Calculated properties

clean Si(001)-2x1, reaction SiH3Cl(g) → SiH2Cl* + H* (dissociative adsorption) at neighbouring atoms of two dimers in one row (bare Ge and bare Ge), cell cross-section 2.36 nm² parallel to the surface by r2SCAN+rVV10 (remark: not checked against measurements) => adsorption energy before reaction (negative if bound) -0.38 eV
Si(100)-(2×1), with one Cl on each dimer atom, etch step (*Si)2(*SiCl)SiCl + HCl(g) → (*Si)2SiCl2 + *SiHCl (HCl breaking the Si-Si dimer bond), 1.18 nm² cell by r2SCAN+rVV10 (remark: not checked against measurements) => adsorption energy before reaction (negative if bound) -0.15 eV, reaction energy (from the separated reactants to the product) -0.10 eV
α-cristobalite SiO<sub>2</sub>(101) surface with a single-silanol density of 4.9 nm⁻², reaction O-H* + WF6 → O-WF5* + HF (first ligand exchange), cell cross-section 1.63 nm² parallel to the surface by r2SCAN+rVV10 (remark: not checked against measurements) => adsorption energy before reaction (negative if bound) -0.36 eV, reaction energy (from the separated reactants to the separated products) -0.10 eV, reaction energy (from the separated reactants to the separated products, at the best site found) -0.17 eV, reaction energy (from the separated reactants to the adsorbed products, before desorption) -0.39 eV, desorption energy of the gaseous product 0.29 eV
hydroxylated α-Al<sub>2</sub>O<sub>3</sub>(0001) surface (15.3 bridging OH nm⁻²), reaction Ru(chd)(CO)3 → Ru(chd)(CO)2* + CO (neutral ligand's displacement; chd = 1,3-cyclohexadiene), cell cross-section 1.37 nm² parallel to the surface by RPBE//r2SCAN+rVV10 (remark: not checked against measurements) => adsorption energy before reaction (negative if bound) 0.26 eV, reaction energy (from the separated reactants to the separated products) 2.35 eV, reaction energy (from the separated reactants to the separated products, at the best site found) 1.74 eV, reaction energy (from the separated reactants to the adsorbed products, before desorption) 2.39 eV, desorption energy of the gaseous product -0.04 eV
Cl-terminated Ge(001)-(2×1) except at the reaction site, reaction PH3(g) → PH2* + H* (dissociative adsorption) at the two atoms of one dimer (bare Ge and bare Ge), cell cross-section 2.56 nm² parallel to the surface by rev-vdW-DF2//r2SCAN+rVV10 (remark: not checked against measurements) => adsorption energy before reaction (negative if bound) -1.32 eV, reaction energy (from the separated reactants to the product) -1.35 eV
bare TiN(100) surface, reaction Si2Cl6 → SiCl3* + SiCl3* (dissociative adsorption; SiCl3 = trichlorosilyl), cell cross-section 1.16 nm² parallel to the surface by rev-vdW-DF2//r2SCAN+rVV10 (remark: not checked against measurements) => adsorption energy before reaction (negative if bound) -2.83 eV, reaction energy (from the separated reactants to the product) -2.71 eV, reaction energy (from the separated reactants to the product, at the best site found) -3.10 eV
hydroxylated (-111) surface of monoclinic HfO<sub>2</sub>, bearing 2.3 terminal and 2.3 bridging OH groups per square nanometre, reaction O-H* + Si(OEt)4 → O-Si(OEt)3* + EtOH (first ligand exchange), cell cross-section 1.31 nm² parallel to the surface by rev-vdW-DF2//r2SCAN+rVV10 (remark: not checked against measurements) => adsorption energy before reaction (negative if bound) -2.06 eV, reaction energy (from the separated reactants to the separated products) -1.34 eV, reaction energy (from the separated reactants to the separated products, at the best site found) -1.91 eV, reaction energy (from the separated reactants to the adsorbed products, before desorption) -2.11 eV, desorption energy of the gaseous product 0.77 eV
clean Si(001)-(2×1) with one top-layer Ga neighbour that is not bonded to the reaction site, at the nearest like site, reaction AsH3(g) → AsH2* + H* (dissociative adsorption) at the two atoms of one dimer (bare Si and bare Si), cell cross-section 2.36 nm² parallel to the surface by rev-vdW-DF2//r2SCAN+rVV10 (remark: not checked against measurements) => adsorption energy before reaction (negative if bound) -0.74 eV, reaction energy (from the separated reactants to the product) -2.27 eV
clean Si(001)-2x1, reaction AsH3(g) → AsH2* + H* (dissociative adsorption; AsH2 goes to the Si atom and H to the P atom) at the two atoms of one dimer (bare Si and bare P), cell cross-section 2.36 nm² parallel to the surface by r2SCAN+rVV10 (remark: not checked against measurements; the adsorbed state is at another site) => adsorption energy before reaction (negative if bound) -0.92 eV
hydroxylated wurtzite ZnO(0001) with 5.6 bridging OH/nm², reaction O-H* + GaCl3 → O-GaCl2* + HCl (first ligand exchange), cell cross-section 1.08 nm² parallel to the surface by r2SCAN+rVV10 (remark: not checked against measurements; the polar slab has an unscreened field) => adsorption energy before reaction (negative if bound) -3.12 eV, reaction energy (from the separated reactants to the separated products) -1.43 eV, reaction energy (from the separated reactants to the adsorbed products, before desorption) -1.98 eV, desorption energy of the gaseous product 0.55 eV
otherwise H-covered 4H-SiC(0001) with bilayer steps, reaction N2(g) → N2* (addition to dangling bonds; one N atom bonds to each site) at an atom of a step's edge and a top atom bonded to it (bare C and bare Si), 2.62 nm² cell by ωB97M-V//r2SCAN+rVV10 (remark: not checked against measurements) => adsorption energy before reaction (negative if bound) -0.26 eV, reaction energy (from the separated reactants to the product) 1.09 eV
hydroxylated m-ZrO<sub>2</sub>(001), OH_br density = 7.5 nm⁻² (br = bridging), reaction O-Hf(NEtMe)3* + H2O → O-Hf(NEtMe)2(OH)* + HNEtMe (co-reactant's ligand exchange; following O-H* + Hf(NEtMe)4 → O-Hf(NEtMe)3* + HNEtMe; the grafted Hf is bonded to two O and one OH of the surface), cell cross-section 1.07 nm² parallel to the surface by rev-vdW-DF2//r2SCAN+rVV10 (remark: not checked against measurements) => adsorption energy before reaction (negative if bound) -0.82 eV, reaction energy (from the separated reactants to the separated products) -0.70 eV, reaction energy (from the separated reactants to the separated products, at the best site found) -1.22 eV, reaction energy (from the separated reactants to the adsorbed products, before desorption) -1.18 eV, desorption energy of the gaseous product 0.48 eV
clean GaAs(110) surface, reaction Al(CH3)3(g) → Al(CH3)2* + CH3* (dissociative adsorption; Al(CH3)2 goes to the As atom and CH3 to the Ga atom) at two bonded surface atoms (bare Ga and bare As), cell cross-section 1.35 nm² parallel to the surface by r2SCAN+rVV10 (remark: not checked against measurements) => adsorption energy before reaction (negative if bound) -1.23 eV, reaction energy (from the separated reactants to the product) -1.31 eV
fluorinated β-Ga<sub>2</sub>O<sub>3</sub> (010) surface with an F coverage of 11.6 nm⁻², ligand transfer F* + AlCl(CH3)2 → CH3* + AlFCl(CH3), which hands CH3 to a top Ga atom (originally bonded to 3 F and 2 O), simulation cell with a 1.37 nm² cross-section parallel to the surface by HSE06-D3(BJ)//r2SCAN+rVV10 (remark: not checked against measurements; the surface is metastable, as it has a lower form) => adsorption energy before reaction (negative if bound) -2.04 eV, reaction energy (from the separated reactants to the separated products) -1.19 eV, reaction energy (from the separated reactants to the adsorbed products, before desorption) -2.75 eV, desorption energy of the gaseous product 1.57 eV
monolayer WS2, etch step Cl2(g) → Cl (held as an anion, near the surface but with no covalent bond to it) + Cl (on 1 S) (Cl2 breaking its Cl-Cl bond), simulation cell with a 1.39 nm² cross-section parallel to the surface by r2SCAN+rVV10 (remark: not checked against measurements) => adsorption energy before reaction (negative if bound) -0.25 eV, reaction energy (from the separated reactants to the product) 1.14 eV
clean AlN(10-10) surface, reaction Al(CH3)3(g) → Al(CH3)2* + CH3* (dissociative adsorption; Al(CH3)2 goes to the N atom and CH3 to the Al atom) at two bonded surface atoms (bare Al and bare N), cell cross-section 1.23 nm² parallel to the surface by RPBE//r2SCAN+rVV10 (remark: not checked against measurements) => adsorption energy before reaction (negative if bound) -1.69 eV, reaction energy (from the separated reactants to the product) -1.77 eV